First-principles data

At the PET-MAD-S 1.6+D3(BJ) (machine-learned potential) level, Si substituting for Ge in Cu2CdGeS4 in I-42m (1 in 4) shows a substitution energy of -0.93 eV.

According to hybrid DFT (HSE06), a (001)-oriented surface of Sc<sub>2</sub>ZnN in Cmcm (13.3 Å slab) (remark: doubtful: it includes the strain energy of another functional's geometry) has a surface energy of 1.43 J/m2.

According to DFT (r2SCAN), germanium replacing gallium (next to 1 Au and 2 Ga) in Sc<sub>3</sub>Au<sub>2</sub>Ga<sub>4</sub> in C2/m (1-in-16 replacement) has a lattice constant a of 10.04 Å, a lattice constant b of 4.404 Å, a lattice constant c of 8.151 Å, a mean distance from the doped site to its 3 nearest neighbours of 2.569 Å and a change in volume per atom of 0.144 %.

At the DFT (LDA) level, silicon replacing platinum in PtIn<sub>2</sub> in Fm-3m (dopant: Si, 25%) shows a density of states within about 0.4 eV of the Fermi level of 0.308 states/eV per atom.